Computed values

AlPSe4 (I222, no. 23) was studied in PBE+D3(BJ), where its hole effective mass (harmonic mean over directions) equals 1.161 m₀. H4NF (P6_3mc, no. 186) ((0001) biaxial strain, ε = -0.5%) was studied in LDA (remark: doubtful), where its hole effective mass (harmonic mean over directions) equals 5.826 m₀.